Calculated properties

compound  space group  theory  remark  E_form [eV atom⁻¹]
CaPS3  R-3  DFT (LDA)  doubtful: it includes the strain energy of another functional's geometry  -1.21
MgCu2In2S5  Cc  PET-OMat-S (machine-learned potential)  -  -0.67
KAsTe3  Immm  rSCAN  doubtful: it includes the strain energy of another functional's geometry  -0.27
Zn4CdS4Te  I4/m  DFT-HSE06  doubtful: it includes the strain energy of another functional's geometry  -0.49
Nb3Si5C8  P3m1  DFT-HSE06  doubtful: it includes the strain energy of another functional's geometry  0.03
FePdNi intermetallic  Amm2  rMS-RPBEl  doubtful: it includes the strain energy of another functional's geometry  -0.09
AlPTe2Se2  P1  DFT-HSE06  -  -0.29
BaIrAlO6 (barium iridium aluminum oxide)  P-31c  DFT-r2SCAN  -  -1.95
Hf2Ti6SiGe3  C2  DFT (LDA)  doubtful: it includes the strain energy of another functional's geometry  -0.64
In2AlP2As  I4/mmm  DFT-HSE06  doubtful: it includes the strain energy of another functional's geometry  -0.09
CuGa3 intermetallic  P42/mnm  DFT-PBEsol  -  0.06
Hf3TiBi2As2 (hafnium titanium bismuth arsenide)  P3m1  DFT-PBEsol  -  -0.67